Calculated properties

With r²SCAN, we obtain for CsPd2F5 (space group Imma) an average phonon frequency of the Cs atoms of 60 cm-1, an average phonon frequency of the Pd atoms of 174 cm-1 and an average phonon frequency of the F atoms of 279 cm-1.